[DFT (PBEsol)] Na₂NiO₂ [P3̄m1, trigonal]: net magnetic moment μ = 0.3 Bohr magnetons per atom
[Stillinger-Weber (force field)] ordered Cd₀.₈Hg₀.₂Te [Cm, monoclinic]: frequency of the lowest Γ-point optical mode (negative values denote imaginary frequencies) = 47.26 cm-1
[PET-OMAD-S (machine-learned potential)] RuCuAl₄ [P4/mmm, tetragonal]: formation energy = -0.3 eV/atom
[rev-vdW-DF2] InB2N3 [P63/mcm]: calculated electronic band gap = 2.3 eV
[r2SCAN meta-GGA] ScIn₃B₃ [R3m, rhombohedral], (0001) biaxial strain, ε = +1.5%: calculated electronic band gap = 0.0 eV
[DFT (PBEsol)] W₂O₃Se₃ [Cmmm, orthorhombic], lattice parameters set to W₂O₃S₃ values: calculated electronic band gap = 0.0 eV
[SevenNet-l3i5 (machine-learned potential)] Hf₂Au [I4/mmm, tetragonal]: formation energy = -0.4 eV/atom
[DFT-LDA] thortveitite-type In₂Si₂O₇, (100) biaxial strain, ε = -1.5%: total energy per atom referenced to zero strain = 4.026 meV atom⁻¹, mean in-plane stress σ∥ (positive = tensile) = -3.511 GPa
[DFT-LDA] Pb₂YTaF₁₂ [C222, orthorhombic] (remark: doubtful): orientationally averaged effective hole mass (harmonic average) = 1.797 m₀
[DFT (PBE)] HfNb7C2N6 [Pmm2]: maximum distance from Hf to its first-shell neighbors = 2.254 angstrom
[PET-OMat-S (machine-learned potential)] CsKMoF₆ [F4̄3m, cubic], ε_[111] = +2.4%, uniaxial: V/N = 21 Å^3/atom
[PET-MAD-S 1.6 (machine-learned potential)] Ag₆ZnSn [Pmm2, orthorhombic]: formation energy = 0.0 eV/atom